Calculated properties

At the rev-vdW-DF2+U level, Br₂CuO₂Sr₂ (I4/mmm, tetragonal) shows a N(E) within ~0.2 eV of EF of 0.120 states/eV per atom. At the AM05 level, HfN₃Zr₂ (P-3m1, trigonal) shows a N(E) within ~0.2 eV of EF of 0.315 states/eV per atom.